Computed values

Crystal  Symmetry  Method  Result
BaZnSe₂  Pnma  r²SCAN+rVV10  minimum zinc–selenium bond distance d_min 2.35 Å; minimum barium–selenium bond distance d_min 3.21 Å
DyFeGe₂  P2₁/m  r2SCAN meta-GGA  minimum iron–germanium bond distance d_min 2.30 Å; minimum dysprosium–germanium bond distance d_min 3.05 Å
Li₃NiCoMnO₆  C2  r²SCAN+U  minimum manganese–oxygen bond distance d_min 1.91 Å; minimum cobalt–oxygen bond distance d_min 1.93 Å; minimum lithium–oxygen bond distance d_min 2.02 Å; minimum nickel–oxygen bond distance d_min 2.04 Å
Ta₄InSnC₂  P6̄m2  r2SCAN meta-GGA  minimum tantalum–carbon bond distance d_min 2.18 Å; minimum tantalum–tin bond distance d_min 2.96 Å; minimum tantalum–indium bond distance d_min 3.02 Å
Sc4SnGeC  Cmcm  r2SCAN meta-GGA  minimum scandium–carbon bond distance d_min 2.20 Å; minimum scandium–germanium bond distance d_min 2.91 Å; minimum scandium–tin bond distance d_min 2.92 Å
Zn₂SiO₄  I4̄2m  r2SCAN meta-GGA  minimum silicon–oxygen bond distance d_min 1.63 Å; minimum zinc–oxygen bond distance d_min 1.97 Å
Hf₂Cu₂In  P4/mbm  r2SCAN meta-GGA  closest Cu–Cu contact distance 2.46 Å; minimum hafnium–copper bond distance d_min 2.72 Å; minimum copper–indium bond distance d_min 2.77 Å
ZrTiCSb  P-3m1  r2SCAN meta-GGA  minimum titanium–carbon bond distance d_min 2.21 Å; minimum zirconium–carbon bond distance d_min 2.30 Å; minimum titanium–antimony bond distance d_min 2.88 Å
ZrNb₂AlB₈  P6/mmm  r2SCAN meta-GGA  closest B–B contact distance 1.77 Å; minimum aluminum–boron bond distance d_min 2.40 Å; minimum niobium–boron bond distance d_min 2.43 Å; minimum zirconium–boron bond distance d_min 2.53 Å
Cu₃Fe₂(SeO₃)₆  P2₁/c  r²SCAN+U  minimum selenium–oxygen bond distance d_min 1.68 Å; minimum copper–oxygen bond distance d_min 1.93 Å; minimum iron–oxygen bond distance d_min 1.96 Å
AcVO₄  I4₁/amd  r2SCAN meta-GGA  minimum vanadium–oxygen bond distance d_min 1.71 Å; minimum actinium–oxygen bond distance d_min 2.56 Å
MgFe₃O(PO₄)₃  P2₁/m  r²SCAN+U  minimum phosphorus–oxygen bond distance d_min 1.51 Å; minimum iron–oxygen bond distance d_min 1.86 Å; minimum magnesium–oxygen bond distance d_min 2.04 Å
KTlBaCl₆  P3̄1c  r²SCAN+rVV10  minimum thallium–chlorine bond distance d_min 2.61 Å; minimum barium–chlorine bond distance d_min 3.08 Å; minimum potassium–chlorine bond distance d_min 3.10 Å
C₁₆H₁₉NO₃  P1̄  r²SCAN+rVV10  minimum hydrogen–oxygen bond distance d_min 0.99 Å; minimum carbon–hydrogen bond distance d_min 1.08 Å; minimum carbon–oxygen bond distance d_min 1.21 Å; closest C–C contact distance 1.34 Å; minimum carbon–nitrogen bond distance d_min 1.44 Å
Au2ZnGa  P4/mmm  r2SCAN meta-GGA  minimum gold–zinc bond distance d_min 2.78 Å; minimum gold–gallium bond distance d_min 2.81 Å
Rb₂ZrBi₂  Ibam  r²SCAN+rVV10  minimum zirconium–bismuth bond distance d_min 2.88 Å; minimum rubidium–bismuth bond distance d_min 3.72 Å
Gd₂LuSbO₇  Imma  r2SCAN meta-GGA  minimum antimony–oxygen bond distance d_min 1.97 Å; minimum lutetium–oxygen bond distance d_min 2.18 Å; minimum gadolinium–oxygen bond distance d_min 2.24 Å
AlPTe₄  P4̄2c  r²SCAN+rVV10  minimum phosphorus–tellurium bond distance d_min 2.53 Å; minimum aluminum–tellurium bond distance d_min 2.62 Å
BiInBr₆  C2  r²SCAN+rVV10  minimum indium–bromine bond distance d_min 2.69 Å; minimum bismuth–bromine bond distance d_min 2.86 Å
Sr₂PbS₃  Immm  r²SCAN+rVV10  minimum lead–sulfur bond distance d_min 2.99 Å; minimum strontium–sulfur bond distance d_min 2.99 Å
Ca₂Zn₅Ge₃  P4̄m2  r2SCAN meta-GGA  minimum zinc–germanium bond distance d_min 2.47 Å; closest Zn–Zn contact distance 2.54 Å; closest Ge–Ge contact distance 2.60 Å; minimum calcium–zinc bond distance d_min 3.23 Å
SrGaGe  Imm2  r2SCAN meta-GGA  minimum gallium–germanium bond distance d_min 2.48 Å; minimum strontium–gallium bond distance d_min 3.27 Å
ScMgSb  P4/nmm  r2SCAN meta-GGA  minimum magnesium–antimony bond distance d_min 2.87 Å; minimum scandium–antimony bond distance d_min 2.99 Å
Rb₂NiBr₅  I4mm  r²SCAN+U+rVV10  minimum nickel–bromine bond distance d_min 2.41 Å; minimum rubidium–bromine bond distance d_min 3.54 Å